According to HSE12s, TaNi (P4/nmm) (on the lattice of TaPd) has a density of states within about 0.2 eV of the Fermi level of 0.470 states/eV per atom and a mean Fermi velocity of 4.764 10⁵ m/s.

According to PBEsol, CdRh₂Zr₃ (Fmmm, #69) has a theoretical band gap of 0.00 eV.

According to PBEsol, BaCdGa₃ (I4mm, #107) has a formation energy of -0.40 eV/atom.

According to HSE06, InAl2BN4 (P-42m) (+2.4% uniaxial strain along [001]) has a theoretical smallest direct gap of 3.386 eV.

According to PET-MAD-S 1.6 (machine-learned potential), RbCsGaF5 (Pmmm) has a bulk modulus of 28 GPa.

According to r²SCAN+SOC, V2MoRu (P4/mmm) has a theoretical band gap of 0.00 eV.

At the LAK level, IrRh₂Zn (I-4m2, #119) shows a density of states within about 0.2 eV of the Fermi level of 0.645 states/eV per atom and a mean Fermi velocity of 3.750 10⁵ m/s.

According to r²SCAN, Bi₄La₄Pd₃Pt (P-43m, #215) has a bulk modulus of 77 GPa.